DFT results

| formula | symmetry | system | theory | remark | result | experiment |
|---|---|---|---|---|---|---|
| SnSi2 | P2/m | neutral Sn interstitial, 24-atom cell, Si-rich | PBEsol | doubtful | formation energy 1.38 eV | - |
| CrAl4 | - | (101)-oriented film, about 12 Å thick ({215} on the underlying tetragonal axes), with Ga for the outermost Al | HSE06 | - | average DOS within approximately ±0.2 eV of the Fermi level 0.361 states/eV per atom; spin polarization near E_F -22.26 %; maximum spin magnetic moment on a single atom 3.533 μB | - |
| W2IrRh | I4/mmm, No. 139 | - | r2SCAN+D3(BJ)+SOC | - | average DOS within approximately ±0.4 eV of the Fermi level 0.454 states/eV per atom | - |
| TiNb2C2 | C2/c, No. 15 | P_C, 1 in 12 | GAM | - | average DOS within approximately ±0.4 eV of the Fermi level 0.534 states/eV per atom | - |
| Y3Ag3SnSe8 | R-3m | neutral Y-on-Ag antisite, 30-atom cell, from the pure elements | HSE06 | doubtful: it includes the strain energy of another functional's geometry | formation energy -4.35 eV | - |
| Ba2TiS3Se | Immm | (010) surface, 4.9 Å film | HSE06 | - | E_vac − E_CBM 2.96 eV | - |
| Y2Nb2C3 | C2/m, No. 12 | (001) surface plane, 10.9 Å film | PBEsol | - | workfunction 3.61 eV | - |
| CuSbAs2 | I-42d, No. 122 | Bi_Sb, 1 in 8 | r²SCAN | - | lattice constant a 5.776 angstrom; cell parameter along the c axis 11.69 angstrom; mean dopant-site bond length (CN = 4) 2.761 angstrom; relative variation of the volume per atom 0.668 % | - |
| CaGa2B2O7 | R-3c, No. 167 | - | r²SCAN | - | mean atomic volume 13.8 Å^3/atom | - |
| SiO2 | C2/m | - | PBEsol | - | E_form -2.84 eV per atom | SiO2 (α-quartz, P3221): formation enthalpy = -910.7 kJ/mol, or -3.1463 eV/atom (298 K) |
| Heusler TmPd2Sn | - | - | r²SCAN | - | average DOS within approximately ±0.4 eV of the Fermi level 1.464 states/eV per atom; spin polarization near E_F -70.52 %; maximum spin magnetic moment on a single atom 1.642 μB | - |
| ordered YTe0.5Se0.5 | R3m, No. 160 | - | r2SCAN+D3(BJ)+SOC | doubtful | average DOS within approximately ±0.4 eV of the Fermi level 0.339 states/eV per atom | - |
| TiNb14Al | P4/mmm, No. 123 | neutral V_Nb (site 3 of 5), 32-atom cell | r2SCAN+SOC | - | average DOS within approximately ±0.4 eV of the Fermi level 1.174 states/eV per atom | - |
| Au10Zn2Bi | P-1, No. 2 | - | PBEsol | - | lattice constant a 5.456 angstrom; cell parameter along the b axis 6.920 angstrom; cell parameter along the c axis 7.223 angstrom | - |
| γ-MoC | P-6m2 | Au substituting for Mo, 1 in 18 | r²SCAN | - | average DOS within approximately ±0.4 eV of the Fermi level 0.273 states/eV per atom | - |
| GeSi4C2 | Cm, No. 8 | Al_Si (site 5 of 8), 1 in 24 | HSE06 | - | substitutional energy 0.79 eV | - |
| Zr4TaN4 | I4/m | - | r²SCAN | - | mean atomic volume 12.9 Å^3/atom | - |
| In2Ga2S3Se | Cm | - | PET-MAD-S 1.6+D3(BJ) (machine-learned potential) | without LO-TO splitting | highest phonon wavenumber at q = 0 (without LO–TO splitting) 339 cm-1 | - |
| Y2Au2Hg3 | C2/m | - | PET-MAD-S 1.6 (machine-learned potential) | - | E_form -0.57 eV per atom | - |
| thortveitite (Sc2Si2O7) | C2/m, No. 12 | Bi_Si, 1 in 8 | r²SCAN | - | cell spin magnetic moment 1 μB; maximum spin magnetic moment on a single atom 0.357 μB | - |
| CaPd2InGa | P4/nmm | (100) surface, 8.7 Å film | HSE06 | - | average DOS within approximately ±0.2 eV of the Fermi level 0.407 states/eV per atom | - |
| YScPd2 | P4/mmm, No. 123 | - | PBEsol | without LO-TO splitting | highest phonon wavenumber at q = 0 (without LO–TO splitting) 235 cm-1 | - |
| Hg5S3Se2 | C2 | (100) surface, 18.9 Å film | PBEsol | - | IP 5.66 eV | - |
| ordered Mg0.125Cd0.875O | P3m1, No. 156 | Cu_Cd (site 1 of 3), 14.3% Cu | PBEsol | - | calculated electronic gap between occupied and empty levels 0.000 eV | - |